Simulation summary

- amorphous HfO2-GeO2-Ta2O5 (molar ratio 65.2:24.3:10.5): r2SCAN+rVV10 (remark: a learned potential made the glass; this method failed its lab check; its conductivities tend to be low) Allen-Feldman thermal conductivity at 300 K 0.739 W/m-K, thermal diffusivity (300 K) 0.308 mm²/s
- amorphous Al56Hf44 oxynitride with 5% N: r2SCAN+rVV10 (remark: a learned potential made the glass; this method failed its lab check; its conductivities tend to be low) Allen-Feldman thermal conductivity at 300 K 0.882 W/m-K, thermal diffusivity (300 K) 0.353 mm²/s